Calculated properties

## wurtzite AlN, $\mathrm{Ti_{Al}}$–$\mathrm{Zr_{Al}}$ pair, charge +1, spin 1/2, about Cs symmetry, nucleus: Zr with 5 N at 2.03 to 2.87 Å, part of the defect, 3.12 Å from the atom with the most spin
DD-PBE0 on HSE06 geometries results
remark: hardly checked against measurements for such a metal; the isotropic part lacks core polarization
⁹¹Zr anisotropic hyperfine coupling constant b (A∥ = a + 2b): -1.92 MHz

## monoclinic ZrO$_{2}$, $\mathrm{Cl_{O}}$–$\mathrm{Sc_{Zr}}$ pair, charge -1, spin 1/2, on the O site with 3 Zr at a mean 2.09 Å, about C1 symmetry, nucleus: Zr with 7 O at 2.07 to 2.28 Å, 3.14 Å from the atom with the most spin
HSE06 results
remark: hardly checked against measurements for such a metal; the orbital term is left out, and may be large; the isotropic part lacks core polarization
⁹¹Zr anisotropic hyperfine coupling constant b (A∥ = a + 2b): -6.86 MHz

## alpha-quartz SiO2 (P3221), C on Si's site next to Zr on Si's site, charge +1, spin 1/2, about C1 symmetry, nucleus: Zr with 4 O at 1.90 to 2.07 Å, part of the defect, 2.98 Å from the atom with the most spin
HSE06 results
remark: the isotropic part lacks core polarization
⁹¹Zr anisotropic hyperfine coupling constant b (A∥ = a + 2b): -0.08 MHz

## tetragonal ZrSiO$_{4}$ (I4$_{1}$/amd), point defect $\mathrm{H_{i}}$, charge 0, spin 1/2, about C1 symmetry, nucleus: Zr with 8 O at 2.16 to 2.34 Å and 1 H at 2.53 Å, with the most spin
DD-PBE0 on HSE06 geometries results
remark: hardly checked against measurements for such a metal; this charge is never the stable one; the orbital term is left out, and may be large; the isotropic part lacks core polarization
⁹¹Zr anisotropic hyperfine coupling constant b (A∥ = a + 2b): 27.0 MHz

## monoclinic HfO$_{2}$ (P2$_{1}$/c), $\mathrm{Si_{Hf}}$–$\mathrm{Zr_{Hf}}$ pair, charge -1, spin 1/2, about C1 symmetry, nucleus: Zr with 7 O at 2.09 to 2.22 Å, part of the defect, 3.33 Å from the atom with the most spin
DD-PBE0 on HSE06 geometries results
remark: the isotropic part lacks core polarization
⁹¹Zr anisotropic hyperfine coupling constant b (A∥ = a + 2b): 0.24 MHz

## ordered Hf$_{0.5}$Zr$_{0.5}$O$_{2}$ (Pc), $\mathrm{F_{O}}$–$\mathrm{Y_{Hf}}$ pair, polar orthorhombic phase, Hf and Zr in alternate (001) planes, charge -1, spin 1/2, on the O site with 1 Hf and 2 Zr at a mean 2.11 Å, about C1 symmetry, nucleus: Zr with 6 O at 2.11 to 2.39 Å and 1 F at 2.18 Å, with the most spin
PBEsol on HSE06 geometries results
remark: hardly checked against measurements for such a metal; this charge is never the stable one; the orbital term is left out, and may be large; the isotropic part lacks core polarization
⁹¹Zr anisotropic hyperfine coupling constant b (A∥ = a + 2b): -11.7 MHz

## bixbyite In2O3 (Ia-3), Zr on In's site next to interstitial F, charge +1, spin 1/2, on the In site with 6 O at a mean 2.19 Å, about C1 symmetry, nucleus: Zr with 6 O at 2.08 to 2.19 Å and 1 F at 2.09 Å, part of the defect, 2.14 Å from the atom with the most spin
PBEsol on HSE06 geometries results
remark: a lower, rearranged state exists; the isotropic part lacks core polarization
⁹¹Zr anisotropic hyperfine coupling constant b (A∥ = a + 2b): -0.71 MHz

## alpha-Al2O3 (R-3c), Zr on Al's site next to Zr on Al's site, charge -1, spin 1/2, about Ci symmetry, nucleus: Zr with 6 O at 2.07 to 2.23 Å, part of the defect and with the most spin, mean of 2 alike
HSE06 results
remark: hardly checked against measurements for such a metal; the orbital term is left out, and may be large; the isotropic part lacks core polarization
⁹¹Zr anisotropic hyperfine coupling constant b (A∥ = a + 2b): 11.0 MHz

## cubic Y2O3 (Ia-3), Zr on Y's site next to interstitial O, charge 0, spin 1/2, on the Y site with 6 O at a mean 2.28 Å, about C1 symmetry, nucleus: Zr with 7 O at 2.12 to 2.25 Å, part of the defect, 2.12 Å from the atom with the most spin
DD-PBE0 on HSE06 geometries results
remark: this charge is never the stable one; the isotropic part lacks core polarization
⁹¹Zr anisotropic hyperfine coupling constant b (A∥ = a + 2b): 0.69 MHz